the reaction TiCpCl2* + AlH3Cl* → TiHCpCl2* + AlH2Cl* on Al-terminated Al3Ti(110)
functional: harmonic transition-state theory on RPBE//rev-vdW-DF2
remark: only an estimate, as no saddle converged
log10 of the forward rate coefficient in s⁻¹ per surface site at 200 °C, for unit coverages of the reactants: 8.4
log10 of the forward rate coefficient in s⁻¹ per surface site at 300 °C, for unit coverages of the reactants: 9.2
log10 of the forward rate coefficient in s⁻¹ per surface site at 400 °C, for unit coverages of the reactants: 9.8
log10(k_rev/s⁻¹) at 300 °C, per site at unit coverages: 7.6